First-principles data

## V₄Cu₂CN [P3̄m1, No. 164]
PET-OMAD-S (machine-learned potential) results
formation enthalpy: -0.5 eV atom⁻¹

## LiMgAs [F4̄3m, No. 216]
r2SCAN results
average volume per atom: 19 Å^3/atom

## Ca₂ZnC₃N₆ [C2/m, No. 12], pressure: 16 GPa
N12 results
min. optical phonon freq. at Γ (imag. as negative): 49.73 cm-1

## K₂CaH₃F [Immm, No. 71], (001) biaxial strain, ε_∥ = +1%, ε_⊥ = 0
LDA results
elastic strain energy: 0.948 meV/atom
mean in-plane normal stress in the tension-positive convention: 0.838 GPa